* rock-salt SiC (space group Fm-3m), +2.4% uniaxial strain along [111]: GGA-PBEsol density of states within about 0.2 eV of the Fermi level 0.157 states/eV per atom, mean Fermi velocity 5.494 10⁵ m/s, energy relative to the unstrained cell 10.20 meV/atom, uniaxial stress, positive in tension 15.53 GPa
* TaVC2 (space group P63mc, hexagonal), at 5 GPa: GGA-PBEsol density of states within about 0.2 eV of the Fermi level 0.593 states/eV per atom
* rhombohedral Sb (space group R-3m, rhombohedral): GGA-PBE (remark: doubtful) density of states within about 0.2 eV of the Fermi level 0.060 states/eV per atom
* In2PSb (space group P3m1, trigonal), at 4 GPa: DFT-LDA density of states within about 0.2 eV of the Fermi level 0.047 states/eV per atom
* AuZn (space group P63/mmc): DFT-LDA (remark: doubtful) density of states within about 0.2 eV of the Fermi level 0.276 states/eV per atom, mean Fermi velocity 10.18 10⁵ m/s
* MnFe2Pd3 (space group Pmmm, orthorhombic), on the lattice of MnFe2Ni3: GGA-PBEsol density of states within about 0.2 eV of the Fermi level 1.055 states/eV per atom, spin polarisation near the Fermi level 17.22 %, largest spin moment on one atom 2.325 μB
* Ni2GeSi (space group P21): rev-vdW-DF2 density of states within about 0.2 eV of the Fermi level 0.386 states/eV per atom
* VSnS4 (space group P2/m, monoclinic): r2SCAN+D3(BJ)-ATM density of states within about 0.2 eV of the Fermi level 0.458 states/eV per atom, spin polarisation near the Fermi level 73.29 %, largest spin moment on one atom 1.096 μB
* MgAg4Cd2Sn (space group R-3m, rhombohedral): PBE+D3 density of states within about 0.2 eV of the Fermi level 0.271 states/eV per atom
* Sb2InP3 (space group P-6m2, hexagonal): GGA-PBE density of states within about 0.2 eV of the Fermi level 0.371 states/eV per atom
* YNbInC (space group P63mc, hexagonal), on the lattice of ScNbInC: r²SCAN density of states within about 0.2 eV of the Fermi level 0.346 states/eV per atom
* GeGa2Te4, free-standing 2D crystal: GGA-PBE density of states within about 0.2 eV of the Fermi level 0.252 states/eV per atom
* CuCdInO3 (space group P3m1, trigonal), at 15 GPa: GGA-PBEsol density of states within about 0.2 eV of the Fermi level 0.277 states/eV per atom
* Cd5Sn (space group R32, rhombohedral), +2% biaxial strain in the (0001) plane, other dimensions held: LAK density of states within about 0.2 eV of the Fermi level 0.385 states/eV per atom
* WTe2, sheet: GGA-PBEsol density of states within about 0.2 eV of the Fermi level 0.169 states/eV per atom
* NbTiO4 (space group P4/mmm), -0.8% uniaxial strain along [001]: DFT-LDA density of states within about 0.2 eV of the Fermi level 0.707 states/eV per atom, spin polarisation near the Fermi level 65.27 %, largest spin moment on one atom 0.435 μB
* rock-salt InP (space group Fm-3m): PBE+SOC density of states within about 0.2 eV of the Fermi level 0.529 states/eV per atom, mean Fermi velocity 7.244 10⁵ m/s
* AlZr (space group P-6m2, hexagonal): GGA-PBEsol density of states within about 0.2 eV of the Fermi level 1.108 states/eV per atom
* ZnCdO2 (space group P4/mmm): LDA (VWN) (remark: doubtful) density of states within about 0.2 eV of the Fermi level 0.043 states/eV per atom
* SiSbI (space group P3m1, trigonal): rev-vdW-DF2 density of states within about 0.2 eV of the Fermi level 0.452 states/eV per atom, mean Fermi velocity 5.620 10⁵ m/s
* NiAs-type NiSe: r²SCAN density of states within about 0.2 eV of the Fermi level 0.628 states/eV per atom, mean Fermi velocity 4.055 10⁵ m/s
* MgPd6Au (space group P4/mmm, tetragonal), +3% biaxial strain in the (110) plane: vdW-DF-C09 density of states within about 0.2 eV of the Fermi level 0.996 states/eV per atom
* La2SbO2 (space group I4/mmm, tetragonal), on the lattice of La2BiO2: WC density of states within about 0.2 eV of the Fermi level 0.177 states/eV per atom
* TaNbC2 (space group P-6m2), at 10 GPa: r²SCAN density of states within about 0.2 eV of the Fermi level 0.408 states/eV per atom, mean Fermi velocity 6.431 10⁵ m/s